Simulation summary

At the HSE06 without dispersion (on r²SCAN+rVV10's structures) level, α-Bi₂Te₃ (scheme: MBD-FI, parts: layers) shows an exfoliation energy per unit area from dispersion-uncorrected HSE06 of 1.5 meV/Å².
According to HSE06 without dispersion (on r²SCAN+rVV10's structures), Sn₃O₄ (C2/m) (scheme: MBD-FI, parts: layers) has an exfoliation energy per unit area from dispersion-uncorrected HSE06 of 3.5 meV/Å².